When n-type conduction in R-niobium pentoxide is calculated with PBEsol on HSE06 bands (remark: Along at least one direction, the mobility isn't converged; The power factor isn't converged with the carriers' mesh of wavevectors), the effective density of states (300 K) is 1.7 ×10¹⁹ per cm³, the model-predicted Seebeck coefficient α at a doping level of 1e18 cm⁻³ and T = 300 K is -410 uV/K, the highest model-predicted power factor (PF) at room temperature is 8.8 μW/(cm K²), the ε∞ is 4.40, the static dielectric constant ε0 is 20.7 and the phonon cutoff energy is 125 meV.